Crystal & Symmetry & Functional & ΔE$_{mix}$ vs. R3 Al$_{2}$SnI$_{6}$ and R3 Al$_{2}$SnBr$_{6}$ [meV per atom] \\
\hline
Al2SnI2Br4 & P1 & rev-vdW-DF2 & 1.590 \\